{"compound": "TiC(100) on top of cubic GeTe(100)", "method": "r2SCAN+rVV10", "remark": "this method failed a lab check: work of separation", "separation work [J m-2]": 0.94}
{"compound": "SiN0.8O0.8/ML WS2 insulator-semiconductor interface", "method": "r2SCAN with hybrid band edges", "remark": "a learned potential made the glass; this method failed its lab check", "conduction band discontinuity (SiN0.8O0.8 relative to WS2) [eV]": 2.392, "valence band discontinuity (hole barrier) [eV]": 1.946}
{"compound": "bilayer with antimonene on top of W0.25Mo0.75Te2", "method": "r2SCAN+rVV10 with HSE06 band edges", "conduction band offset ΔEc (positive if lower in W0.25Mo0.75Te2) [eV]": 0.261}
{"compound": "Ag(111) in contact with Mg2SiO4(100)", "method": "r2SCAN+rVV10", "interface spacing [Å]": 2.31}